First-principles data

## TiSe in P-6m2, iodine replacing selenium (ISe), 1 in 18
OFR2 results
remark: doubtful: it includes the strain energy of another functional's geometry
substitution energy E_sub: 2.37 eV